First-principles data

The (100) surface plane of IrAuSe₄ (P2/m) was studied in r²SCAN+rVV10, where its electron affinity (semilocal DFT) equals 5.55 eV and its semilocal IP equals 5.73 eV.